DFT results

[PET-OMat-S (machine-learned potential)] BiI in F-43m (remark: doubtful: it includes the strain energy of another functional's geometry): total energy with respect to the C2/m structure (form 1) = 850.6 meV atom⁻¹